Formula  Space group  System  Functional  Remark  Result
gas-phase reaction AlBr3 + HF → AlFBr2 + HBr  -  -  r²SCAN-D4//PBE0-D3(BJ)  not checked against measurements; the saddle lies below the separated products; the reactants first form a complex; the barrier from the reactants' complex may be much higher  activation enthalpy at 298 K (one step, from separated reactants) -51.6 kJ/mol
adsorbate-free Ru (0001) facet  -  N atom (in C2H6N; bonded to 2 C, and to 2 Ru of the surface) of the adsorbed product of the step SiMe3(NMe2) → SiMe3* + NMe2*, adsorbate coverage of 0.99 per nm²  r²SCAN+rVV10  the product may have lower forms  bond length N-C 1.46 Å; bond length N-Ru (to the surface) 2.13 Å; height above the adsorbate-free surface's top heavy atom 1.8 Å
vertical heterostructure of bottom MoS2 (AbA), middle WS2 (CaC) and top WS2 (AcA) monolayers  -  stacking listed bottom to top, anions in uppercase, layers strained to a common in-plane lattice constant  HSE06-D3(BJ) on r²SCAN+rVV10 geometries  not checked against measurements  electrostatic potential step (vacuum above minus below) 74.3 mV; out-of-plane 2D polarization (positive upward) 0.658 pC/m
ScPt2In  Fm-3m  r2SCAN structure  PBEsol + Boltzmann transport with a constant mean free path  not checked against measurements; the lattice has imaginary phonons at 295 K in one or more functionals  transverse orbital magnetoresistance Δρ/ρ (averaged over three axes, with field times mean free path at 100 T nm) 1.2 %; transverse orbital magnetoresistance Δρ/ρ (averaged over three axes, with field times mean free path at 1000 T nm) 32 %; longitudinal orbital magnetoresistance Δρ/ρ (averaged over three axes, with field times mean free path at 100 T nm) 0.38 %; longitudinal orbital magnetoresistance Δρ/ρ (averaged over three axes, with field times mean free path at 1000 T nm) 9.0 %
interstitial F at the Σ9 (221)[1-10] symmetric tilt grain boundary in fluorite CoSi2  -  0.79 solutes per nm² of boundary  r²SCAN  the solute changed the boundary's structure  shortest F-Si distance 1.69 Å; Bader charge of the F solute -0.94 e; expansion normal to the boundary, relative to the clean one -0.01 Å
α-Al2O3  -  calcium-for-aluminum substitution adjacent to a carbon-for-aluminum substitution, charge 0, C1 symmetry, atom: the defect's C, with 3 O as neighbours  r²SCAN  -  single-atom (Einstein) wavenumber (stiffest axis, with all other atoms held) 1371 cm-1; single-atom (Einstein) wavenumber (middle axis, with all other atoms held) 1181 cm-1; single-atom (Einstein) wavenumber (softest axis, with all other atoms held) 704 cm-1
gaseous Mo(CO)2(N2)  -  name: dicarbonyl(dinitrogen)molybdenum  binary-encounter-Bethe (BEB) theory on Hartree-Fock orbitals with an ωB97M-V threshold  not checked against measurements; Hartree-Fock's electronic state may differ from DFT's  total electron-impact ionization cross section at 50 eV 13.3 Å²; total electron-impact ionization cross section at 70 eV 14.4 Å²; total electron-impact ionization cross section at 100 eV 14.3 Å²; total electron-impact ionization cross section at 200 eV 11.8 Å²; total electron-impact ionization cross section at 500 eV 7.20 Å²; total electron-impact ionization cross section at 1000 eV 4.44 Å²
LiNbO3  #161  structure type LiNbO3, compressive load ∥ [0001], other σij = 0  r²SCAN  -  Young's modulus (at small strain) 205 GPa
CH3-terminated amorphous SiO2 (4.1 Si-CH3 nm⁻²)  -  F atom (bonded to C of the surface) of reacted ClF3 (split into ClF (with no bond to the surface), CH3F (with CH3 from the slab, with no bond to the surface) and F (on Si)), adsorbate coverage of 0.69 per nm²  r²SCAN on r²SCAN+rVV10 geometries  one small patch, and a learned potential made the glass; other products may be lower  Bader charge of F (ground state) -0.68 e; Bader charge of F (with the core hole, counting its charge) 0.06 e; adsorbate's gain of Bader electrons with the core hole (which overstates the charge transfer) 0.25
RhH(PF3)2 on Si-terminated MnP-type RhSi(011), axes b < a < c  -  -  r²SCAN+rVV10//rev-vdW-DF2  the same calculation in rev-vdW-DF2 missed its lab check  formation energy (against Rh(s), HF(g), PH3(g) and H2(g)) -6.66 eV
shorted FeCAP made of (001)-oriented Pca21 Hf0.5Zr0.5O2 and W(110) electrodes  -  MFM stack with abrupt interfaces, single-domain ordered-alloy FE of 4 cation layers, BCC tungsten strained to the FE lattice, P counted from nonpolar cubic fluorite  r²SCAN+rVV10  not checked against measurements; rough, as the film has no bulk-like middle  out-of-plane zero-field polarization of the structure in the film's middle (counted from cubic fluorite) 61.8 μC/cm²; out-of-plane strain in the film's middle (relative to the bulk at the same in-plane lattice) -1.1 %
polar Pca2₁ ZrO2 containing Ni on 3.12% of cation sites together with compensating O-site vacancies on 1.56% of O sites  -  stress-free, one Zr31NiO63 SQS, monodomain, 1 = long axis, 3 = polarization direction with fluorite as the nonpolar reference  HSE  not checked against measurements  piezoelectric constant d33 -1.3 pm/V; piezoelectric constant d31 -4.1 pm/V; piezoelectric constant d32 -2.5 pm/V; piezoelectric constant d15 -3.9 pm/V; piezoelectric constant d24 7.4 pm/V; piezoelectric constant d33,f of a clamped film (along c) -3.16 pm/V